Simulation summary

We ran DFT-r2SCAN on Hf2AgAu [Pmma] and found that its unscreened Drude plasma energy is 3.81 eV, its lowest principal unscreened plasma frequency is 3.13 eV, its first (lowest) plasmon energy is 12.93 eV, its solar absorptance at zero transmittance is 47 %, its VLT (10 nm film) is 21 % and its bandwidth of hyperbolic dispersion is 0.00 eV. When ZrMnBa2Se5 [Cmc2_1] is calculated with r²SCAN+rVV10, the energy above the ground-state hull is 27 meV per atom, the E_coh per atom is 4.86 eV atom⁻¹ and the ρ_calc is 5.36 g/cm³. We ran DFT-r2SCAN on Rh6Mg5Sc [Cmmm] and found that its E_form is -0.60 eV atom⁻¹. We ran DFT-r2SCAN on iridium-193 Mössbauer spectra of IrCs2H4F10 [P2_1/c] and found that its isomer shift at Ir nuclei with respect to a metallic Ir absorber is -1.69 mm/s. We ran DFT-r2SCAN on TiNa2SiS5 [Cmc2_1] and found that its hole eff. mass (a direction) is 0.38 m_e and its hole effective mass along the c axis is 6.6 m_e. We ran DFT-r2SCAN on RuTl2RbF8 [P2/m] and found that its Ru-projected spin moment magnitude from a calculation with spin-orbit coupling is 1.56 Bohr magnetons. We ran r²SCAN+rVV10 on Ga2InKBr8 [P-3] and found that its VB1–VB2 splitting is 0.91 eV. We ran DFT-r2SCAN on Rh2FeMg [P4/mmm] and found that its Fe-3d N(EF) per eV per Fe atom is 0.19 and its Rh-4d N(EF) per eV per Rh atom is 0.36.